* high-temperature YB₃H₁₂, hydrogen monovacancy (V_H), in equilibrium with the phases into which the crystal would decompose: r²SCAN with HSE06 band edges energy of formation for net charge +1 with the electron chemical potential at the VBM -2.20 eV, energy of formation for net charge 0 with the electron chemical potential at the VBM 1.64 eV, energy of formation for net charge -1 with the electron chemical potential at the VBM 7.03 eV
* InSb-I, interstitial iron (Feᵢ), in the growth that favours it most: r²SCAN+rVV10 with HSE06 band edges (remark: further charges may be stable) energy of formation for net charge +2 with the electron chemical potential at the VBM 1.79 eV, energy of formation for net charge +1 with the electron chemical potential at the VBM 1.88 eV
* Sc₂GeTe₄ [C2/m], promethium incorporated on the scandium sublattice (Pm_Sc), in the growth that favours it most: r²SCAN+rVV10 with HSE06 band edges energy of formation for net charge 0 with the electron chemical potential at the VBM 0.56 eV
* delafossite AgScO2 [R-3m], Mg on Sc's site, in equilibrium with the phases into which the crystal would decompose: r²SCAN with HSE06 band edges energy of formation for net charge 0 with the electron chemical potential at the VBM 1.42 eV, energy of formation for net charge -1 with the electron chemical potential at the VBM 1.49 eV